formula	system	theory	remark	result
Ge (Fd-3m) with Ga on 1.85% of the Ge sites (8.1×10²⁰ cm⁻³)	periodic array of neutral dopants, at the undoped r2SCAN lattice, no spin-orbit coupling, conduction band edge taken at L	TASK on r2SCAN geometries	the same calculation in HSE06 missed its lab check; the band edge that is followed isn't the host's outermost in this method	computed change in the band gap (undoped host with as many holes in jellium) 0.010 eV
2H-WS$_{2}$:Ta (P63/mmc, [Ta] = 3.7×10²⁰ cm⁻³, 2% of W sites)	bulk layered crystal, periodic array of neutral dopants, at the undoped r2SCAN+rVV10 lattice, no spin-orbit coupling	LAK on r2SCAN+rVV10 geometries	the same calculation in HSE06 missed its lab check	computed change in the band gap (undoped host with as many holes in jellium) 0.002 eV; optical effective mass (undoped host with as many holes in jellium) 0.693 m_e; unscreened plasma energy (undoped host with as many holes in jellium) 0.856 eV
InAs (F-43m) with Te on 3.12% of the As sites (5.6×10²⁰ cm⁻³)	periodic array of neutral dopants, at the undoped r2SCAN+rVV10 lattice, no spin-orbit coupling	TASK on r2SCAN geometries	the same calculation in HSE06 missed its lab check	computed change in the band gap (undoped host with as many electrons in jellium) -0.019 eV
F-43m SiGe host with thallium incorporated at 3.12% of the germanium lattice positions (7.3×10²⁰ cm⁻³)	ordered alloy, periodic array of neutral dopants, at the undoped r2SCAN lattice, no spin-orbit coupling	LAK on r2SCAN geometries	the same calculation in HSE06 missed its lab check	computed change in the band gap (undoped host with as many holes in jellium) 0.015 eV; optical effective mass (undoped host with as many holes in jellium) 0.335 m_e; unscreened plasma energy (undoped host with as many holes in jellium) 1.74 eV
GaN (hexagonal, P63mc) with 2.78% Ge occupancy on the Ga site (1.2×10²¹ cm⁻³)	periodic array of neutral dopants, at the undoped r2SCAN lattice, no spin-orbit coupling	LAK on r2SCAN geometries	the same calculation in HSE06 missed its lab check	computed change in the band gap (undoped host with as many electrons in jellium) -0.022 eV; rise of the absorption edge (undoped host with as many electrons in jellium) 1.471 eV; optical effective mass (undoped host with as many electrons in jellium) 0.459 m_e; unscreened plasma energy (undoped host with as many electrons in jellium) 1.91 eV
F-43m GaAs host with silicon incorporated at 3.7% of the arsenic lattice positions (8.1×10²⁰ cm⁻³)	periodic array of neutral dopants, at the undoped r2SCAN lattice, no spin-orbit coupling	r2SCAN meta-GGA	the same calculation in HSE06 missed its lab check	computed change in the band gap (undoped host with as many holes in jellium) 0.007 eV; rise of the absorption edge (undoped host with as many holes in jellium) 0.477 eV; optical effective mass (undoped host with as many holes in jellium) 0.415 m_e; unscreened plasma energy (undoped host with as many holes in jellium) 1.64 eV
GaN (space group P63mc) with 1.39% Mg occupancy of the Ga sites (6.1×10²⁰ Mg atoms per cm³)	periodic array of neutral dopants, at the undoped r2SCAN lattice, no spin-orbit coupling	TASK on r2SCAN geometries	the same calculation in HSE06 missed its lab check	computed change in the band gap (undoped host with as many holes in jellium) 0.018 eV; rise of the absorption edge (undoped host with as many holes in jellium) 0.193 eV; optical effective mass (undoped host with as many holes in jellium) 1.43 m_e; unscreened plasma energy (undoped host with as many holes in jellium) 0.767 eV
InGaZnO4 (R3m) with Nb on 11.1% of the Ga sites (1.4×10²¹ cm⁻³)	crystal with Ga and Zn in separate layers, periodic array of neutral dopants, at the undoped r2SCAN lattice, site symmetry m, no spin-orbit coupling	TASK on r2SCAN geometries	the same calculation in HSE06 missed its lab check; another form is close in energy, and other methods may prefer it	computed change in the band gap (undoped host with as many electrons in jellium) -0.034 eV; rise of the absorption edge (undoped host with as many electrons in jellium) 1.244 eV; optical effective mass (undoped host with as many electrons in jellium) 0.473 m_e; unscreened plasma energy (undoped host with as many electrons in jellium) 1.99 eV
GaN (P63mc) with Ge on 6.25% of the Ga sites (2.7×10²¹ cm⁻³)	periodic array of neutral dopants, at the undoped r2SCAN lattice, no spin-orbit coupling	HSE06 on r2SCAN geometries	this method missed its lab check	computed change in the band gap (undoped host with as many electrons in jellium) -0.260 eV; rise of the absorption edge (undoped host with as many electrons in jellium) 2.071 eV; optical effective mass (undoped host with as many electrons in jellium) 0.590 m_e; unscreened plasma energy (undoped host with as many electrons in jellium) 2.53 eV
1.5×10²¹ cm⁻³ Te-doped Si$_{3}$Ge (P-4m2 host, Si-site dopant fraction 4.17%)	ordered alloy, periodic array of neutral dopants, site beside 2 Si and 2 Ge, at the undoped r2SCAN lattice, site symmetry mm2, no spin-orbit coupling	LAK on r2SCAN geometries	the same calculation in HSE06 missed its lab check; another form is close in energy, and other methods may prefer it	computed change in the band gap (undoped host with as many electrons in jellium) -0.006 eV
Br-doped SnO$_{2}$ (P42/mnm, 3.12% of O sites substituted, 1.7×10²¹ cm⁻³)	periodic array of neutral dopants, at the undoped r2SCAN lattice, site symmetry m, no spin-orbit coupling	HSE06 on r2SCAN geometries	this method missed its lab check; another form is close in energy, and other methods may prefer it	computed change in the band gap (undoped host with as many electrons in jellium) -0.156 eV; rise of the absorption edge (undoped host with as many electrons in jellium) 1.752 eV; optical effective mass (undoped host with as many electrons in jellium) 0.418 m_e; unscreened plasma energy (undoped host with as many electrons in jellium) 2.38 eV
F-doped SnO$_{2}$ (P42/mnm, 3.12% of O sites substituted, 1.7×10²¹ cm⁻³)	periodic array of neutral dopants, at the undoped r2SCAN lattice, no spin-orbit coupling	LAK on r2SCAN geometries	the same calculation in HSE06 missed its lab check	computed change in the band gap (undoped host with as many electrons in jellium) -0.004 eV; rise of the absorption edge (undoped host with as many electrons in jellium) 1.777 eV; optical effective mass (undoped host with as many electrons in jellium) 0.453 m_e; unscreened plasma energy (undoped host with as many electrons in jellium) 2.29 eV
hydrogen-doped In$_{2}$O$_{3}$ (Ia-3) with [H_O] = 1.9×10²¹ cm⁻³ (4.17% of that sublattice)	periodic array of neutral dopants, at the undoped r2SCAN lattice, no spin-orbit coupling	HSE06 on r2SCAN geometries	this method missed its lab check	computed change in the band gap (undoped host with as many electrons in jellium) -0.203 eV; rise of the absorption edge (undoped host with as many electrons in jellium) 1.597 eV; optical effective mass (undoped host with as many electrons in jellium) 0.428 m_e; unscreened plasma energy (undoped host with as many electrons in jellium) 2.48 eV
F-43m InAs host with silicon incorporated at 3.7% of the arsenic lattice positions (6.6×10²⁰ cm⁻³)	periodic array of neutral dopants, at the undoped r2SCAN+rVV10 lattice, no spin-orbit coupling	TASK on r2SCAN geometries	the same calculation in HSE06 missed its lab check	computed change in the band gap (undoped host with as many holes in jellium) 0.014 eV; rise of the absorption edge (undoped host with as many holes in jellium) 0.416 eV; optical effective mass (undoped host with as many holes in jellium) 0.467 m_e; unscreened plasma energy (undoped host with as many holes in jellium) 1.39 eV
phosphorus-doped 4H-SiC (P6_3mc) containing 1.0×10²¹ cm⁻³ of substitutional P_C (2.08% of that sublattice)	periodic array of neutral dopants, site beside 4 Si (hexagonal), at the undoped r2SCAN lattice, site symmetry 3m, no spin-orbit coupling	TASK on r2SCAN geometries	the same calculation in HSE06 missed its lab check; another form is close in energy, and other methods may prefer it	computed change in the band gap (undoped host with as many electrons in jellium) -0.026 eV; optical effective mass (undoped host with as many electrons in jellium) 0.417 m_e; unscreened plasma energy (undoped host with as many electrons in jellium) 1.83 eV
SnO2 (P42/mnm) with Cl on 3.12% of the O sites (1.7×10²¹ cm⁻³)	periodic array of neutral dopants, at the undoped r2SCAN lattice, site symmetry mm2, no spin-orbit coupling	LAK on r2SCAN geometries	the same calculation in HSE06 missed its lab check; another form is close in energy, and other methods may prefer it	computed change in the band gap (undoped host with as many electrons in jellium) -0.004 eV; rise of the absorption edge (undoped host with as many electrons in jellium) 1.777 eV; optical effective mass (undoped host with as many electrons in jellium) 0.453 m_e; unscreened plasma energy (undoped host with as many electrons in jellium) 2.29 eV